{"formula": "CH2CHCHC adsorbed on Si-terminated C54-TiSi2(111)", "xc": "RPBE//rev-vdW-DF2", "remark": "the same calculation in rev-vdW-DF2 missed its lab check; the surface itself rearranges", "formation energy (against CH4(g) and H2(g)) [eV]": 5.59}
{"formula": "fluorine interstitial defect in amorphous In-Ga-Zn oxide of metal composition In:Ga:Zn = 2:1:1", "case": "fluoride site in the -1 state, F bound to 2 In (2.14, 2.19 Å), E_F at the CB edge, ref. ½F2", "xc": "DFT-r2SCAN", "remark": "a learned potential made the glass; not checked against measurements; one site in one model", "formation energy (charge -1) [eV]": -3.63}
{"formula": "adsorbed CH3CO on Ru(0001) with preadsorbed O at 13.8 atoms/nm²", "case": "1.02 nm² surface supercell", "xc": "rev-vdW-DF2", "remark": "this method missed its lab check on clean surfaces", "formation energy (against CH4(g), H2O(g) and H2(g)) [eV]": 2.83, "change in adsorption energy from the clean surface (positive if weaker) [eV]": 1.45}
{"formula": "interstitial molecular N2 in amorphous In-Ga-Zn-O with In:Ga:Zn of 3:2:1", "case": "relative to N2 gas with E_F at the conduction band minimum, for a void-adjacent site whose q = 0 configuration is molecular N2 with neither N metal-bound", "xc": "HISS", "remark": "a learned potential made the glass; not checked against measurements; without dispersion; one site in one model", "formation energy (charge 0) [eV]": 1.69}
{"formula": "CHNH2 on Al-terminated gamma-TiAl(110)", "xc": "RPBE//rev-vdW-DF2", "remark": "the same calculation in rev-vdW-DF2 missed its lab check", "formation energy (against CH4(g), NH3(g) and H2(g)) [eV]": 1.88}
{"formula": "HCO adsorbed on Mo(110) precovered with 2.7 CH2CHCH2 per nm²", "case": "1.12 nm² cell", "xc": "rev-vdW-DF2", "remark": "this method missed its lab check on clean surfaces", "formation energy (against CH4(g), H2O(g) and H2(g)) [eV]": 0.22, "change in adsorption energy from the clean surface (positive if weaker) [eV]": 0.03}
{"formula": "fluorine interstitial defect in amorphous In-Ga-Zn oxide of metal composition In:Ga:Zn = 1:4:1", "case": "fluoride site in the -1 state, F bound to 2 Ga (1.91, 2.09 Å), E_F at the CB edge, ref. ½F2", "xc": "DD-PBE0", "remark": "a learned potential made the glass; not checked against measurements; one site in one model", "formation energy (charge -1) [eV]": -4.04}
{"formula": "CH2N on a tetragonal MoSi2(110) surface terminated by both Mo and Si atoms", "xc": "RPBE//rev-vdW-DF2", "remark": "the same calculation in rev-vdW-DF2 missed its lab check", "formation energy (against CH4(g), NH3(g) and H2(g)) [eV]": 1.28}
{"formula": "CH2C(O)CHCCHC/Rh(111)", "xc": "optB88-vdW//rev-vdW-DF2", "remark": "the same calculation in rev-vdW-DF2 missed its lab check", "formation energy (against CH4(g), H2O(g) and H2(g)) [eV]": 6.14}
{"formula": "interstitial C near the interfaces of SiO2 on 4H-SiC(0001) and (000-1)", "case": "2.2 Å into the amorphous SiO2 from interface 2, the C face, (000-1), of 4H-SiC against SiO2, bonded to 2 O + 1 Si at charge +2, bonded to 1 O + 2 Si at charge -2, Fermi level at the VBM of 4H-SiC, against graphite", "xc": "DFT-HSE06", "remark": "one site in one model; includes a wider rearrangement of the stack; not checked against measurements", "formation energy (charge +1) [eV]": 3.75, "formation energy (charge 0) [eV]": 4.44}
{"formula": "SiClCH3 on Si-terminated MnP-type RhSi(011), axes b < a < c", "xc": "optB88-vdW//rev-vdW-DF2", "remark": "the same calculation in rev-vdW-DF2 missed its lab check; some starts fell apart, so it may be short-lived", "formation energy (against CH4(g), SiH4(g), HCl(g) and H2(g)) [eV]": -1.85}
{"formula": "CH3NC(CH3)NC/Ni(111)", "xc": "optB88-vdW//rev-vdW-DF2", "remark": "the same calculation in rev-vdW-DF2 missed its lab check", "formation energy (against CH4(g), NH3(g) and H2(g)) [eV]": 4.04}
{"formula": "substitutional Cl at the O site in a-InGaZnO with In:Ga:Zn = 1:2:1", "case": "at an O site originally bonded to Ga at 1.84 Å, Zn at 1.88 Å, Ga at 1.88 Å, Fermi level at the conduction band minimum, against ½Cl2 and ½O2", "xc": "DD-PBE0", "remark": "a learned potential made the glass; not checked against measurements; one site in one model; may include the glass's own relaxation", "formation energy (charge +1) [eV]": 2.68}
{"formula": "adsorbed cyclo[CH2CHCHCHCH2CHCHCH] on the Al-terminated θ-CuAl2(001) surface", "xc": "optB88-vdW//rev-vdW-DF2", "remark": "the same calculation in rev-vdW-DF2 missed its lab check", "formation energy (against CH4(g) and H2(g)) [eV]": 7.36}
{"formula": "one excess H2O in molecular or dissociated (2 OH) form in a-InGaZnO (In/Ga/Zn = 1/1/2)", "case": "at a site beside a void where it rests at charge 0 as two hydroxyls, with O bonded to Ga at 1.88 Å, In at 2.18 Å, and O bonded to Zn at 1.99 Å, Ga at 2.06 Å, Zn at 2.09 Å, Fermi level at the conduction band minimum, against water vapour", "xc": "DD-PBE0", "remark": "a learned potential made the glass; not checked against measurements, and a related check on crystals missed; without dispersion; one site in one model", "formation energy (charge 0) [eV]": -0.52}
{"formula": "O_i in a-In-Ga-O (In:Ga = 1:2)", "case": "peroxo site, q = 0 geometry: d(O–Ga) = 1.95 Å, d(O–In) = 2.20 Å, d(O′–Ga) = 2.02 Å, d(O′–In) = 2.17 Å, E_F = E_C, vs. ½O2", "xc": "DD-PBE0", "remark": "a learned potential made the glass; not checked against measurements, and a related check on crystals missed; one site in one model", "formation energy (charge 0) [eV]": 0.31, "formation energy (charge -2) [eV]": -2.65}